hybrid DFT (HSE06) predicts that SnIn$_2$GeO$_7$ (No. 8) has an energy relative to the composition-weighted average of In$_2$Ge$_2$O$_7$ and In$_2$Sn$_2$O$_7$ in their C2/m forms of -6.571 meV atom⁻¹.